{"formula": "K2PdO2", "sg": "Cmc21", "xc": "GGA-PBEsol", "onset of strong absorption (10 per μm) [eV]": 3.390, "refractive index at 589 nm": 2.503, "refractive index at 193 nm": 1.262, "extinction coefficient at 193 nm": 1.044}
{"formula": "CTe2", "sg": "Pa-3", "xc": "rVV10", "volume [Å³ per atom]": 35}
{"formula": "Sn3S4Te2", "sg": "P-3m1", "xc": "mBEEF", "calculated band gap [eV]": 0.0}
{"formula": "Sn2Cu5S7", "sg": "C2", "case": "+2.4% biaxial strain in the (100) plane", "xc": "CHGNet 0.3.0 (machine-learned potential)", "energy relative to the unstrained cell [meV/atom]": 2.508, "mean in-plane stress, positive in tension [GPa]": 0.877}